Calculated properties

## hydroxylated monoclinic HfO2(-111) surface (2.3 terminal OH/nm², 2.3 bridging OH/nm²), surface O atom (bonded to 2 Hf, and to Si of the adsorbate; 0.6 Å below the adsorbate-free surface's top heavy atom) beside the adsorbed product of the step O-H* + SiMe3(NMe2) → O-SiMe3* + HNMe2, coverage 0.76 × 10¹⁴ cm⁻²
r2SCAN+rVV10 results
remark: the product may have lower forms
minimum bond distance r_min(O–Hf): 2.13 Å
max. O-Hf bond distance: 2.17 Å
O–Si bond length to the adsorbate: 1.66 Å